DFT results

Task: estimate the r2SCAN+rVV10 result for the reaction O-[C3H9Si]* + MoF6 → O-MoF5* + [C3H9Si]F at a full inhibitor layer of (dimethylamino)trimethylsilane (bound by SiMe3(NMe2) + H* → SiC3H9* + C2H7N; 2.8 per nm²), less one molecule per cell, on OH-terminated amorphous SiO2 (4.1 OH nm⁻²) (1.45 nm² cell) (remark: not checked against measurements; one patch of a glass that a learned potential made; the slab has a lower form).
Answer: reaction energy before product desorption, relative to the separated reactants -0.54 eV

Task: estimate the rev-vdW-DF2//r2SCAN+rVV10 result for the reaction Ru(EtCp)(dmpd) → C14H19Ru* + H* (by C-H scission; Ru(EtCp)(dmpd) = (2,4-dimethylpentadienyl)(ethylcyclopentadienyl)ruthenium) at a full inhibitor layer of bis(dimethylamino)dimethylsilane (bound by SiMe2(NMe2)2 → SiC6H17N2* + ½ H2; 1.9 per nm²), less one molecule per cell, on bare Ru(0001) surface (1.57 nm² cell) (remark: not checked against measurements).
Answer: reaction energy before product desorption, relative to the separated reactants -1.36 eV

Task: estimate the r2SCAN+rVV10 result for the etch step (*O)(*Si)(*SiH)SiH + H2O2(g) → (*Si)(*SiH)SiH(OH) + *OOH (H2O2 breaking the Si-O back bond; O inserted in one of its back bonds) on (2×1)-reconstructed Si(100) surface with each dimer atom capped by a single H (1.18 nm² cell) (remark: not checked against measurements).
Answer: reaction energy ΔE_r (product relative to isolated reactants) 0.29 eV

Task: estimate the optB88-vdW//rev-vdW-DF2 result for the H-elimination step cyclo[CCCHCHCHCH]* → cyclo[CCCCHCHCH]* + H* on an Rh(211) slab (remark: not checked against measurements).
Answer: reaction energy with each species adsorbed separately 0.26 eV

Q: What does optB88-vdW//r2SCAN+rVV10 give for the reaction O-[C3H9Si]* + Ti(NMe2)4 → O-Ti(NMe2)3* + [C3H9Si]NMe2 (Ti(NMe2)4 = tetrakis(dimethylamido)titanium) at a full inhibitor layer of (dimethylamino)trimethylsilane (bound by SiMe3(NMe2) + H* → SiC3H9* + C2H7N; 3.4 per nm²) on amorphous TiO2 with 4.1 OH per nm² (1.46 nm² cell) (remark: not checked against measurements; one patch of a glass that a learned potential made; the separated products may be too high)?
A: The net reaction energy with reactants and products at infinite separation is -0.50 eV.

Task: estimate the r2SCAN+rVV10//rev-vdW-DF2 result for the reaction N2* → 2 N* on Al-terminated RuAl(100) (remark: not checked against measurements).
Answer: reaction energy with each species adsorbed separately -0.35 eV

Task: estimate the r2SCAN+rVV10//rev-vdW-DF2 result for the reaction Mo((CH3)3CN)(NH)* → Mo((CH3)3CNH)N* on Mo/N-terminated β-Mo2N(001) (remark: this method puts whole depositions too far uphill; the program warned about an electronic state).
Answer: reaction energy with each species adsorbed separately 0.65 eV

Task: estimate the r2SCAN+rVV10//rev-vdW-DF2 result for the reaction Ta((CH3)3CN)(N(CH3)2)(NH2)* → Ta((CH3)3CN)(N(CH3)2)(NH)* + H* on N-terminated ε-TaN(10-11) (remark: this method puts whole depositions too far uphill).
Answer: reaction energy with each species adsorbed separately -1.04 eV

Q: What does optB88-vdW//rev-vdW-DF2 give for C2H6* dissociation to 2 CH3* on Mo(321) (remark: not checked against measurements)?
A: The reaction energy with each species adsorbed separately is -1.01 eV.

Q: What does optB88-vdW//r2SCAN+rVV10 give for the reaction [CH3O]* + HfCl4 → Cl* + [CH3O]HfCl3 at a full inhibitor layer of trimethoxy(propyl)silane (bound by Si(nPr)(OMe)3 → SiC5H13O2* + CH3O*; 1.7 per nm²) on TiN (100), bare (1.78 nm² cell) (remark: not checked against measurements)?
A: The net reaction energy with reactants and products at infinite separation is -0.43 eV.

Q: What does HSE06-D3(BJ)//r2SCAN+rVV10 give for the reaction O-H* + Si2H6 → O-SiH2(SiH3)* + H2 on amorphous Si2N2O slab bearing NH2 (1.7 nm⁻²), OH (3.4 nm⁻²) and NH (3.4 nm⁻²) (1.18 nm² cell) (remark: not checked against measurements; its edge-sharing tetrahedra may be unusually reactive; one patch of a glass that a learned potential made; the slab has a lower form)?
A: The reaction energy before product desorption, relative to the separated reactants is -1.01 eV and the net reaction energy with reactants and products at infinite separation is -1.03 eV.

Task: estimate the optB88-vdW//rev-vdW-DF2 result for the surface reaction CH3N(C)CH2CN(CH2)CH3_ads → CH3N(C)CH2CN(CH)CH3_ads + H_ads on single-crystal Ni(111) (remark: not checked against measurements).
Answer: reaction energy with each species adsorbed separately 0.04 eV

Task: estimate the r2SCAN+rVV10//rev-vdW-DF2 result for cleavage of chlorine from surface-bound Ta(CH3)Cl2, with Ta(CH3)Cl and Cl both staying adsorbed, on TaSi2(10-12) terminated by silicon (remark: this method puts whole depositions too far uphill; the surface itself rearranges).
Answer: reaction energy with each species adsorbed separately 0.03 eV

Task: estimate the rev-vdW-DF2//r2SCAN+rVV10 result for the reaction MoOF4 → MoOF3* + F* on w-CoO(0001) with a bridging OH density of 5.7 × 10¹⁴ cm⁻² (Co native oxide model) (1.40 nm² cell) (remark: not checked against measurements; other bonds change too; this method nearly closes the oxide's gap).
Answer: reaction energy before product desorption, relative to the separated reactants -2.40 eV

Task: estimate the optB88-vdW//rev-vdW-DF2 result for C2H5* dissociation into CH3* + CH2* on the silicon-terminated (210) surface of TiSi (b < c < a setting) (remark: not checked against measurements).
Answer: reaction energy with each species adsorbed separately 0.04 eV

Task: estimate the RPBE//rev-vdW-DF2 result for the surface reaction BOC(CH3)(CHC(CH3)(O))(ads) → acac(ads) + B(ads) on Cu(111) (acac: acetylacetonate) (remark: not checked against measurements).
Answer: reaction energy with each species adsorbed separately 2.07 eV